Within r2SCAN+rVV10, the (001) surface of PbZrO4 (I41/a) is found to have a surface energy of 1.26 J/m2.

Within DFT (r2SCAN), the (311) surface of rock-salt InAs (Fm-3m) is found to have a surface energy of 0.47 J/m2. When InAs (F-43m) is measured, the surface energy is 0.43 J/m² (single crystal, (110) face, indentation).

Within r2SCAN+rVV10, a (012) slab of BaLaCuSe₃ (Pnma) is found to have a surface energy of 0.68 J/m2.

Within r2SCAN+rVV10, the (011) surface of BaSrZnP2 (Cmc21) (remark: may be polar) is found to have a surface energy of 0.86 J/m2.